DFT results

formula & space group & case & functional & remark & binding energy of interstitial sulfur to the vacancy excluding ZPE (positive for attraction) [eV] & trapping energy of interstitial sulfur at the vacancy (positive if trapping is favourable, including r2SCAN zero-point energy) [eV] \\
\hline
tungsten disilicide (WSi$_2$) & I4/mmm & S at a vacancy trap on the Si sublattice, S coordinated by 5 W and 9 Si & RPBE on rescaled r2SCAN geometries & not checked against measurements & 6.26 & 6.30 \\